Simulation summary

Crystal  Symmetry  Functional  Calculated density [g/cm^3]  E_hull (compound itself excluded from the hull) [meV per atom]  Atomization energy per atom [eV per atom]
triclinic Mg6CdMnGa8Al8O32  P1, triclinic  DFT (r2SCAN)  4.81  21  5.51